Calculated properties

Compound & Symmetry & System & Method & Remark & Result \\
\hline
AlCuYZn & R3m & - & HSE06 & - & calculated Eg 0.00 eV \\
As₂Mg₂Zn & P3m1 & -1.5% biaxial strain in the (0001) plane & PET-MAD-S 1.6 (machine-learned potential) & - & ΔE vs. the undeformed cell 4.303 meV/atom; mean in-plane stress (negative in compression) -2.357 GPa \\
Mo₃Ta₄ & R-3m & - & WC & - & average DOS within approximately ±0.2 eV of the Fermi level 0.723 states/eV per atom \\
HfO₄Sn₂ & P4₂/mbc & on the lattice of Sn2TiO4 & PBEsol & without LO-TO splitting & top zone-centre optical mode 685 cm⁻¹ \\
AgMgSn₂Sr & I-4m2 & +3% uniaxial strain along [001], other dimensions held & r2SCAN+D3(BJ)+SOC & - & average DOS within approximately ±0.2 eV of the Fermi level 0.213 states/eV per atom; ΔE vs. the undeformed cell 7.408 meV/atom; axial stress under uniaxial loading (tensile positive) 2.926 GPa \\
ScCuSe2 & P-421m & - & r2SCAN & without LO-TO splitting & top zone-centre optical mode 250 cm⁻¹ \\
AsCoO₄ & C2/m & - & r2SCAN+D3(BJ) & - & mean atomic volume 10.3 Å³/atom \\
zinc silicon nitride & R3m & -0.5% biaxial strain in the (10-10) plane & ωB97X & - & calculated Eg 7.31 eV \\
BeHg₂S₄Zn & P3m1 & - & r2SCAN & - & ΔEf -0.56 eV/atom \\
Ba2SrZn3O6 & C2 & - & HISS & - & Hill shear modulus 39.56 GPa; Hill-averaged Young's modulus 104.9 GPa; largest normal-mode wavenumber at the simulation cell's Brillouin-zone center 670.8 cm⁻¹; mixing energy relative to BaZnO₂ and SrZnO₂ in the P3121 structure 2.441 meV/atom; Hill-averaged Poisson ratio 0.325; polycrystalline P-wave velocity 5.203 km/s \\
Cd4SSeTe2 & Pmm2 & - & PET-MAD-S 1.6 (machine-learned potential) & without LO-TO splitting & top zone-centre optical mode 194 cm⁻¹ \\
Mo₂Si₆W & C222 & - & r2SCAN & doubtful: the gap is so narrow that the bands may be crossed or inverted & calculated Eg (direct) 0.688 eV \\
ordered Cd₀.₆Zn₀.₄Se₀.₂S₀.₆Te₀.₂ & Cm & - & optB88-vdW & doubtful: the gap is so narrow that the bands may be inverted & me* 0.07 m_e \\
Au₃BiS₄ & I-42m & - & MS1 & - & average DOS within approximately ±0.2 eV of the Fermi level 0.618 states/eV per atom \\
BiGaIn₂S₆ & Cm & - & HSE06+D3(BJ) & - & mean atomic volume 22.9 Å³/atom \\
InN₃ScY & I4mm & -0.8% biaxial strain in the (001) plane & PBEsol & - & mean atomic volume 12.6 Å³/atom \\